DFT results

* tetragonal YbGaAlSe2S2 (P4): HSE06 with spin-orbit coupling HSE06 spin-splitting energy ΔE at the CBM 0.000 meV, HSE06 k-linear spin-splitting coefficient at the CBM 0.02 eV Å, Rashba contribution to the spin texture at the conduction band edge (HSE06) 0.00 %, valley splitting energy at the top of the valence band with the HSE06 hybrid functional 0.000 meV, E_g^dir − E_g (HSE06+SOC) 0.01 eV